Simulation summary

1. c-diindium trioxide, N–Ga defect pair (N_O–Ga_In), charge +2, spin 1/2, on the In site with 6 O at a mean 2.19 Å, about C1 symmetry, nucleus: In with 6 O at 2.10 to 2.26 Å, 3.15 Å from the atom with the most spin: PBEsol on HSE06 geometries (remark: the isotropic part lacks core polarization) isotropic ¹¹⁵In hyperfine coupling a 62.7 MHz, axial ¹¹⁵In hyperfine coupling b (A∥ = a + 2b) 5.74 MHz
2. InGaZnO4 (indium gallium zinc oxide) [P2/m], Zn–Sn defect pair (Zn_Ga–Sn_Ga), Ga and Zn ordered in rows, charge +1, spin 1/2, about C1 symmetry, nucleus: In with 6 O at 2.15 to 2.23 Å, 4.64 Å from the atom with the most spin: r²SCAN on HSE06 geometries (remark: the isotropic part lacks core polarization) isotropic ¹¹⁵In hyperfine coupling a -32.5 MHz, axial ¹¹⁵In hyperfine coupling b (A∥ = a + 2b) 0.49 MHz
3. rutile tin(IV) oxide, In–In defect pair (In_Sn–In_Sn), charge +1, spin 3/2, about C1 symmetry, nucleus: In with 6 O at 2.06 to 2.29 Å, part of the defect, 2.22 Å from the atom with the most spin: DD-PBE0 on HSE06 geometries (remark: a lower, rearranged state exists; a state with opposed spins is lower; the ground state is unsure; the isotropic part lacks core polarization) isotropic ¹¹⁵In hyperfine coupling a -39.1 MHz, axial ¹¹⁵In hyperfine coupling b (A∥ = a + 2b) -0.62 MHz
4. InP (indium monophosphide), Fe at the In position (Fe_In), charge -1, spin 2, about D2d symmetry, nucleus: In with 4 P at 2.56 Å, 8.34 Å from the atom with the most spin, mean of 8 alike: DD-PBE0 on HSE06 geometries (remark: the isotropic part lacks core polarization) isotropic ¹¹⁵In hyperfine coupling a 2.44 MHz, axial ¹¹⁵In hyperfine coupling b (A∥ = a + 2b) 0.13 MHz
5. beta-Ga2O3 [C2/m], In on Ga's site next to Mg on Ga's site, charge 0, spin 1/2, on the Ga site with 6 O at a mean 2.00 Å and the Ga site with 6 O at a mean 2.00 Å, about C1 symmetry, nucleus: In with 6 O at 2.08 to 2.20 Å, part of the defect, 4.8 Å from the atom with the most spin: DD-PBE0 on HSE06 geometries (remark: the isotropic part lacks core polarization) isotropic ¹¹⁵In hyperfine coupling a -5.92 MHz, axial ¹¹⁵In hyperfine coupling b (A∥ = a + 2b) 0.39 MHz